## wurtzite aluminum nitride [P63mc], vacancy-zinc pair (v(N)–Zn(Al)), charge state -2
r2SCAN meta-GGA results
remark: leaves out electrons in basins with no nucleus
Bader effective charge of an individual Al atom at a distance of 2.1 Å from the defect center: 1.77 e
Bader effective charge of an individual Al atom at a distance of 2.2 Å from the defect center: 2.02 e
Bader effective charge of an individual Al atom at a distance of 2.3 Å from the defect center: 1.93 e
average partial charge from Bader analysis of 3 nitrogen atoms 2.6 Å away from the defect center: -2.27 e
Bader effective charge of an individual Al atom at a distance of 3.0 Å from the defect center: 2.41 e
Bader effective charge of an individual N atom at a distance of 3.0 Å from the defect center: -2.44 e

## bare α-Al2O3(0001), surface Al atom (bonded to 3 O, and to Cl of the adsorbate; 0.5 Å above the adsorbate-free surface's top heavy atom) beside the adsorbed product of the step BCl3 → BCl2* + Cl*, coverage 0.73 per nm²
r2SCAN on r2SCAN+rVV10 geometries results
remark: the product may have lower forms
ground-state partial charge on Al from Bader analysis: 2.47 e
Bader charge on Al in the core-hole state, including the charge of the hole: 2.89 e